- gas-phase dissociative ionization e⁻ + SiF2(OMe) → SiF2⁺ + OCH3 + 2 e⁻: PBE0-D3(BJ)//ωB97X-D3(BJ) (remark: not checked against measurements) 0 K thermochemical threshold energy 13.44 eV
- electron-impact ion-pair formation from gas-phase WFCl3 giving WCl3⁺ and F⁻: B2GP-PLYP-D3(BJ)//ωB97X-D3(BJ) (remark: not checked against measurements; a ground state's spin is unsure) 0 K thermochemical threshold energy 9.88 eV
- the gas-phase ion-pair formation e⁻ + Ga(OH)2 → Ga(OH)⁺ + OH⁻ + e⁻: CCSD(T)//ωB97X-D3(BJ) (remark: not checked against measurements) 0 K thermochemical threshold energy 10.04 eV
- gas-phase dissociative ionization e⁻ + Ru(CO)3(CNMe) → Ru(CO)3⁺ + CNMe + 2 e⁻, CNMe: methyl isocyanide: ωB97M-V//ωB97X-D3(BJ) (remark: not checked against measurements; far from the other functionals) 0 K thermochemical threshold energy 9.03 eV
- polar dissociation of an isolated Mo(CO)4(NH3) molecule to Mo(CO)3(NH3)⁻ and CO⁺ by electron impact: r2SCAN-D4//ωB97X-D3(BJ) (remark: not checked against measurements) 0 K thermochemical threshold energy 14.67 eV
- the gas-phase dissociative electron attachment e⁻ + AlOF2 → AlOF⁻ + F: B2GP-PLYP-D3(BJ)//ωB97X-D3(BJ) (remark: not checked against measurements) 0 K thermochemical threshold energy 3.31 eV
- gas-phase dissociative ionization e⁻ + Mo(CO)(PMe3) → Mo(PMe3) + CO⁺ + 2 e⁻: B2GP-PLYP-D3(BJ)//ωB97X-D3(BJ) (remark: not checked against measurements; spin-contaminated; a ground state's spin is unsure) 0 K thermochemical threshold energy 15.97 eV
- the gas-phase dissociative electron attachment e⁻ + ScH(vinyl)2 → Sc(vinyl)2 + H⁻: CCSD(T)//ωB97X-D3(BJ) (remark: not checked against measurements) 0 K thermochemical threshold energy 2.58 eV